Computed values

We ran r2SCAN on BiSnSbO6 (#149) and found that its bulk modulus K is 146 GPa.
We ran r2SCAN on KC2O2N5 (#2) and found that its bulk modulus K is 17 GPa.
When AlB2-type hafnium diboride is calculated with r2SCAN, the bulk modulus K is 257 GPa. Measurements on it find a bulk modulus of 210 GPa (298 K, derived from measured Young's and shear moduli; common value for TiB2, ZrB2 and HfB2).
We ran r2SCAN on Pb2PtO6 (#58) and found that its bulk modulus K is 105 GPa.